Computed values

self-standing CeO2(111) film of 5 cationic layers derived from the bulk Fm-3m fluorite structure, with 5 HF taken up on each face per 51 Å² cell
functional: r²SCAN+rVV10
remark: not checked against measurements
longitudinal surface stress along the 7.67 Å edge of the surface cell (negative if compressive): -1.44 N/m
surface stress component perpendicular to the 7.67 Å axis (positive in tension): -1.17 N/m
absolute off-diagonal component of the surface stress tensor, with one axis along the 7.67 Å cell edge: 0.23 N/m